V impurity in TaSi2 (space group P6_222) (element-rich limits at μi = μi(pure element) or where a vacancy formation energy reaches zero, other compounds neglected) was studied in PBEsol on r2SCAN geometries (remark: not checked against measurements), where its Q_int (equilibrium, Ta-rich, from the most stable site) equals 4.97 eV and its Q_int (equilibrium, Si-rich, from the most stable site) equals 6.72 eV.
Within RPBE on r2SCAN geometries, Re impurity in HfC (space group Fm-3m) (element-rich limits at μi = μi(pure element) or where a vacancy formation energy reaches zero, other compounds neglected) (remark: not checked against measurements) is found to have a Q_int (equilibrium, Hf-rich, from the most stable site) of 7.88 eV and a Q_int (equilibrium, C-rich, from the most stable site) of 9.00 eV.
Pd impurity in WSi2 (space group I4/mmm) (element-rich limits at μi = μi(pure element) or where a vacancy formation energy reaches zero, other compounds neglected) was studied in PBEsol on r2SCAN geometries (remark: not checked against measurements; may not be converged with the cell's size; this route is in doubt), where its Q_int (equilibrium, W-rich, from the most stable site) equals 6.40 eV and its Q_int (equilibrium, Si-rich, from the most stable site) equals 7.12 eV.
Within r²SCAN, Au impurity in IrO2 (space group P4_2/mnm) (element-rich limits at μi = μi(pure element) or where a vacancy formation energy reaches zero, other compounds neglected) (remark: not checked against measurements; this route is in doubt) is found to have a Q_int (equilibrium, Ir-rich, from the most stable site) of 3.58 eV and a Q_int (equilibrium, O-rich, from the most stable site) of 6.44 eV.
Within RPBE on r2SCAN geometries, Li impurity in V2N (space group P-31m) (element-rich limits at μi = μi(pure element) or where a vacancy formation energy reaches zero, other compounds neglected) (remark: not checked against measurements) is found to have a Q_int (equilibrium, V-rich, from the most stable site) of 3.64 eV and a Q_int (equilibrium, N-rich, from the most stable site) of 4.92 eV.